Simulation summary

DFT-PBEsol predicts that Ru<sub>3</sub>VTe<sub>6</sub> (No. 148) (remark: doubtful: the cell and its end members may not have kept one structure) has an E<sub>mix</sub> (ref. Ru<sub>2</sub>Te<sub>3</sub> and V<sub>2</sub>Te<sub>3</sub>, both R-3) of -75.94 meV atom⁻¹.